DFT results

Crystal & Space group & Method & Remark & Mixing enthalpy with respect to Pm CdZn3Te4 and Pm CdMg3Te4 [meV atom⁻¹] \\
\hline
ordered Cd0.25Mg0.5Zn0.25Te & Pm & rev-vdW-DF2 & doubtful: it includes the strain energy of another functional's geometry & 9.070 \\